Calculated properties

compound & symmetry & system & measured & functional & remark & result \\
\hline
MoIrSi & F-43m & - & - & r²SCAN & doubtful & average v$_F$ 3.633 10⁵ m/s \\
Pb$_2$SSe & Pmmn, orthorhombic & - & - & LDA (VWN) & doubtful & m$_h$* (harmonic average over directions) 0.126 m_0 \\
Al$_5$Hg & P2/m, monoclinic & - & - & GGA-PBE & doubtful: the k-mesh, or the interpolation on it, may be too coarse & D(E) averaged from about 0.2 eV below to about 0.2 eV above E$_F$ 0.385 states/eV per atom \\
MnGaAgO$_4$ & Cmcm, orthorhombic & - & - & r²SCAN & - & maximum local spin moment 3.610 μ_B \\
Zn$_2$SeTe & P3m1, trigonal & - & ZnSe0.5Te0.5 (alloy, F-43m): band gap = 2.3 eV & HSE06@PBE & - & calculated direct band gap 1.362 eV \\
Al$_2$PAs & P$\bar{4}$m2, tetragonal & - & - & GGA-PBEsol & without LO-TO splitting & highest Γ-point phonon frequency 413 cm-1 \\
Zr2CN & C2/c & - & - & SevenNet-l3i5 (machine-learned potential) & - & total energy with respect to the Pmmn-ordered phase 5.095 meV/atom \\
Sc3PbC & Pm-3m & +0.75% biaxial strain in the (001) plane & - & GGA-PBE & - & volume per atom 19 Å3/atom \\